Computed values

tetragonal TaNi2Ru (P4/mmm, no. 123) / DFT (PBEsol) / atomic volume 12.7 Å3/atom
Mg4CoIr6P6 (Im-3m) / DFT (r2SCAN) / formation enthalpy -0.64 eV/atom
tetragonal LaSbTe (P4/nmm, no. 129), (0 0 1) slab / r2SCAN+rVV10 / vacuum work function 5.46 eV
tetragonal Li4Zn2GaNbS8 (P-42m, no. 111), (0 0 1) slab / DFT (r2SCAN) / surface energy per unit area 0.36 J m⁻²
hexagonal zirconium monoxide (P-62m, no. 189) / DFT (r2SCAN) / magnetic moment 0.00 μB per atom
orthorhombic NdPbGe (Cmcm, no. 63) / DFT (r2SCAN) / bulk modulus B 61 GPa
LiCu5Pt6O12 (P2/m), (013) surface, slab: large / RPBE / RPBE adsorption energy of H2O -0.86 eV / RPBE adsorption energy of NH3 -1.57 eV / ΔE_H2O* − ΔE_NH3* calculated with RPBE 0.71 eV
alpha-silver metavanadate / DFT (r2SCAN) / ρ 4.76 g/cm³ / energy relative to the most stable decomposition products 5 meV atom⁻¹ / cohesive energy of the solid 5.06 eV/atom [lab value: AgVO3 (orthorhombic): density 5200 kg/m³, or 5.2 g/cm³]
trigonal ScCuSb (P3m1, no. 156), compare: mixture / DFT (PBEsol) / V_PBEsol 18.76 Å3/atom / E_f (PBEsol) -0.631 eV/atom
CuMn2O4 (Imma) / r2SCAN+U / ρ 5.37 g/cm³ / energy relative to the most stable decomposition products 29 meV atom⁻¹ / DOS(EF) 0.09 per eV per atom [lab value: CuMn2O4 (Fd-3m): density 5270 kg/m³]
Hf2Mo3N6 (P63/mcm), (11-23) surface / DFT (r2SCAN) / surface energy per unit area 1.51 J m⁻²
AcNi5 (P6/mmm) / r2SCAN, from the Fermi surface / ⟨ħω_p⟩ 3.92 eV